Calculated properties

Compound, Symmetry, System, Theory, Calculated widest gap near the Fermi level [eV], Calculated gap between filled and empty levels [eV], Net spin moment of the cell [μB], Largest spin moment on one atom [μB]
LiSrCrF₆, "P312, trigonal", "neutral point defect V_F, cell size N_atoms = 27", RS-DDH, 5.832, 5.832, 10, 3.629